Simulation summary

Compound	Symmetry	Case	Method	Remark	Result
Al$_{3}$Ru$_{2}$	No. 139	C trapped at a vacancy of Al, the lowest of the inequivalent Al sites, C next to 4 Ru and 1 Al, including the vacancy's formation, C taken from CH4 with release of H2, removed Al referred to the pure element	RPBE on rescaled r2SCAN geometries	not checked against measurements	solution energy without ZPE correction 3.91 eV; ΔE$_{sol}$ (with r2SCAN ZPE correction) 3.36 eV
Si$_{2}$Zr	No. 63	indium at an interstitial site	PBEsol on r2SCAN geometries	not checked against measurements; it pushes an atom of Si off its site	heat of solution of In from bulk indium 3.79 eV